Simulation summary

AlGa2AsSb2 (100) surface in Imm2, #44, thickness t = 8.6 Å by GGA-PBEsol -> conduction band minimum below the vacuum level 4.2 eV
InGaSSe, sheet by DFT-LDA (remark: doubtful) -> conduction band minimum below the vacuum level 4.1 eV